{"compound": "YPd4As2", "space_group": "Cmmm", "method": "DFT-r2SCAN", "Fermi-level DOS projected onto Y 4d orbitals (per eV per Y atom)": 0.53, "Fermi-level DOS projected onto Pd 4d orbitals (per eV per Pd atom)": 0.25, "Fermi-level DOS projected onto As 4s orbitals (per eV per As atom)": 0.057, "Fermi-level DOS projected onto As 4p orbitals (per eV per As atom)": 0.27}